DFT results

Compound & Space group & Theory & Remark & Result \\
\hline
GaSe (0001) (P6_3/mmc) with a Hf2Ge (101) (I4/mcm) overlayer & - & r2SCAN+rVV10 & this method failed a lab check: work of separation & work of interfacial separation 0.700 J/m^2 \\
MoP2 (010) (Cmc2_1)/AgCu2PS4 (110) (Pmn2_1) & - & r2SCAN+rVV10 with HSE06 band edges & this method failed a lab check: a barrier's change between two metals on one substrate & n-type SBH 1.67 eV; p-type SBH 0.823 eV \\
MoTeS/MoTe2 heterobilayer & - & r2SCAN+rVV10 & - & interface binding energy 17.9 meV/Å²; d_int 3.57 Å; interfacial dipole shift 0.211 eV \\
Cs2ZrO3 & Cmcm & HSE06 & - & computed energy band gap 5.40 eV \\
CoSi2 (110) (Fm-3m) with a Ti3SiC2 (0001) (P6_3/mmc) overlayer, fit 3 & - & r2SCAN+rVV10 & - & work of interfacial separation 4.59 J/m^2; minimum atom–atom distance between film and substrate 2.40 Å; work function of the film minus that of the substrate -0.226 eV \\
Si3N4 (10-10) (P31c) with a Co2FeAl (110) (Fm-3m) overlayer & - & r2SCAN+rVV10 & - & minimum atom–atom distance between film and substrate 1.93 Å; interface dipole (ID) -1.17 eV \\
IrCrO4 & I4_1md & r²SCAN & - & computed energy band gap 0.00 eV \\
Rh (001)/CaMoO4 (001) stack & - & r2SCAN+rVV10 & this method failed a lab check: a work of adhesion's change between two substrates & work of separation (WoS) 1.15 J/m^2; work of adhesion (capped at twice the metal surface energy) 1.15 J/m^2; equilibrium contact angle 129 deg \\